Calculated properties

crystal & case & method & remark & result \\
\hline
loss of one H⁺ and 2 H2O from [Y(C3H3O4)(H2O)7]²⁺ to give [Y(C3H2O4)(H2O)5]⁺ in aqueous solution & ligand, in any protonation state: malonate & PBE0-D3(BJ)/SMD//B3LYP-D4 with no outer waters and a literature proton hydration energy & the same calculation in ωB97M-V/SMD missed its lab check; the method's mean absolute error on like measurements is 4.1 log units & pK_a at 25 °C 0.4 \\
equilibrium [Ga(C10H12N2O8)]⁻(aq) + H2O ⇌ [Ga(C10H12N2O8)(OH)]²⁻(aq) + H⁺(aq) & ligand, in any protonation state: ethylenediaminetetraacetate & r²SCAN-D4/SMD//B3LYP-D4 with 12 explicit outer waters & the same calculation in ωB97M-V/SMD missed its lab check; the method's mean absolute error on like measurements is 2.6 log units; a structure keeps a stray imaginary mode & pK_a at 25 °C 3.1 \\
aqueous dissociation ([La(C2H7O7P2)(H2O)7]^2+ = [La(C2H6O7P2)(H2O)6]^+ + H2O + H^+) & ligand, in any protonation state: 1-hydroxyethane-1,1-diphosphonate & ωB97M-V/SMD//B3LYP-D4 with no outer waters and a literature proton hydration energy & this method missed its lab check; the method's mean absolute error on like measurements is 4.1 log units & pK_a at 25 °C -2.2; standard free energy of reaction (ΔG°_r, 25 °C) -12.8 kJ/mol \\
the aqueous equilibrium [Pb(C2H7O7P2)(H2O)4]⁺ ⇌ [Pb(C2H6O7P2)(H2O)3] + H2O + H⁺ & ligand, in any protonation state: 1-hydroxyethane-1,1-diphosphonate & PBE0-D3(BJ)/SMD//B3LYP-D4 with no outer waters and a literature proton hydration energy & the same calculation in ωB97M-V/SMD missed its lab check; the method's mean absolute error on like measurements is 4.1 log units & pK_a at 25 °C -1.9 \\
dissociation of [Mg(HSO4)(H2O)5]⁺ into [Mg(SO4)(H2O)5] and H⁺ in aqueous solution & ligand, in any protonation state: sulfate & ωB97M-V/SMD//B3LYP-D4 with 12 explicit outer waters & this method missed its lab check; the method's mean absolute error on like measurements is 1.6 log units & pK_a at 25 °C 0.0; standard free energy of reaction (ΔG°_r, 25 °C) 0.1 kJ/mol \\
aqueous dissociation ([Ce(C2H4NO2)(H2O)7]^2+ = [Ce(C2H4NO2)(OH)(H2O)5]^+ + H2O + H^+) & ligand, in any protonation state: glycinate & r²SCAN-D4/SMD//B3LYP-D4 with 12 explicit outer waters & the same calculation in ωB97M-V/SMD missed its lab check; the method's mean absolute error on like measurements is 2.6 log units; Ce's f orbital was held fixed, which can move it by several kJ/mol & pK_a at 25 °C 8.1 \\
dissociation of [Pt(CH3N5)(OH)(H2O)2]⁺ into [Pt(CH2N5)(OH)(H2O)2] and H⁺ in aqueous solution & ligand, in any protonation state: 5-aminotetrazolate & DLPNO-CCSD(T)/CBS//B3LYP-D4 plus ωB97M-V/SMD solvation with no outer waters and a literature proton hydration energy & the same calculation in ωB97M-V/SMD missed its lab check; the method's mean absolute error on like measurements is 4.4 log units & pK_a at 25 °C 2.6 \\
reaction [Cd(C2HO4)(H2O)5]⁺ ⇌ [Cd(C2O4)(H2O)4] + H2O + H⁺ in aqueous solution & ligand, in any protonation state: oxalate & ωB97M-V/C-PCM//B3LYP-D4 with no outer waters and a literature proton hydration energy & the same calculation in ωB97M-V/SMD missed its lab check & pK_a at 25 °C 0.9 \\
dissociation of [Ru(HSO4)(H2O)5]⁺ into [Ru(SO4)(H2O)5] and H⁺ in aqueous solution & ligand, in any protonation state: sulfate & PBE0-D3(BJ)/SMD//B3LYP-D4 with no outer waters and a literature proton hydration energy & the same calculation in ωB97M-V/SMD missed its lab check; the method's mean absolute error on like measurements is 4.1 log units; a structure keeps a stray imaginary mode & pK_a at 25 °C -2.2 \\
the aqueous equilibrium [Fe(C3H3O4)(H2O)5]⁺ ⇌ [Fe(C3H2O4)(H2O)4] + H2O + H⁺ & ligand, in any protonation state: malonate & LC-ωPBE-D3(BJ)/SMD//B3LYP-D4 with no outer waters and a literature proton hydration energy & the same calculation in ωB97M-V/SMD missed its lab check; the method's mean absolute error on like measurements is 4.1 log units & pK_a at 25 °C 1.8 \\
the aqueous equilibrium [Ba(C2H6O7P2)(H2O)7] ⇌ [Ba(C2H5O7P2)(H2O)6]⁻ + H2O + H⁺ & ligand, in any protonation state: 1-hydroxyethane-1,1-diphosphonate & ωB97M-V/SMD//B3LYP-D4 with 12 explicit outer waters & this method missed its lab check; the method's mean absolute error on like measurements is 1.6 log units & pK_a at 25 °C 10.7; standard free energy of reaction (ΔG°_r, 25 °C) 61.2 kJ/mol \\
[Fe(C10H12N2O8)(H2O)]⁻ = [Fe(C10H12N2O8)(OH)]²⁻ + H⁺ (aqueous) & ligand, in any protonation state: ethylenediaminetetraacetate & PBE0-D3(BJ)/SMD//B3LYP-D4 with no outer waters and a literature proton hydration energy & the same calculation in ωB97M-V/SMD missed its lab check; the method's mean absolute error on like measurements is 4.1 log units & pK_a at 25 °C 14.2 \\
[Au(C2O4)(H2O)]⁻ = [Au(C2O4)(OH)]²⁻ + H⁺ (aqueous) & ligand, in any protonation state: oxalate & ωB97M-V/SMD//B3LYP-D4 with 12 explicit outer waters & this method missed its lab check; the method's mean absolute error on like measurements is 1.6 log units & pK_a at 25 °C 8.0; standard free energy of reaction (ΔG°_r, 25 °C) 45.8 kJ/mol \\
[Sn(C2H6O7P2)(OH)(H2O)]⁻ = [Sn(C2H4O7P2)(H2O)2]²⁻ + H⁺ (aqueous) & ligand, in any protonation state: 1-hydroxyethane-1,1-diphosphonate & ωB97M-V/SMD//B3LYP-D4 with no outer waters and a literature proton hydration energy & this method missed its lab check; the method's mean absolute error on like measurements is 4.1 log units & pK_a at 25 °C 7.0; standard free energy of reaction (ΔG°_r, 25 °C) 40.0 kJ/mol \\
reaction [Pb(C4H5O6)(H2O)3]⁺ ⇌ [Pb(C4H4O6)(H2O)2] + H2O + H⁺ in aqueous solution & ligand, in any protonation state: L-tartrate & r²SCAN-D4/SMD//B3LYP-D4 with 12 explicit outer waters & the same calculation in ωB97M-V/SMD missed its lab check; the method's mean absolute error on like measurements is 2.6 log units & pK_a at 25 °C -2.6 \\
the aqueous equilibrium [Ag(C3H2O4)(H2O)]⁻ ⇌ [Ag(C3H2O4)(OH)]²⁻ + H⁺ & ligand, in any protonation state: malonate & PBE0-D3(BJ)/SMD//B3LYP-D4 with 12 explicit outer waters & the same calculation in ωB97M-V/SMD missed its lab check; the method's mean absolute error on like measurements is 2.2 log units & pK_a at 25 °C 11.2 \\